K$_2$S$_2$O$_5$ (space group P2$_1$/m, monoclinic) by DFT-r2SCAN -> electron effective mass m* along a direction tilted 10° from the reciprocal axis a* 1.8 mₑ, electron effective mass along b 2.8 mₑ, m$_e$* (10° from [001]) 4.7 mₑ